Calculated properties

| Crystal | Symmetry | Case | Method | Work function Φ [eV] |
|---|---|---|---|---|
| Hf3YN4(0 0 1) surface | C2/m | - | r²SCAN | 2.68 |
| Ta3Mo | Immm | (015) surface | r²SCAN | 4.04 |